Sn<sub>6</sub>Ge<sub>5</sub>Si<sub>5</sub> (space group P3m1, No. 156), +2% biaxial strain in (0001), no Poisson relaxation by SOGGA → calculated band gap 0.00 eV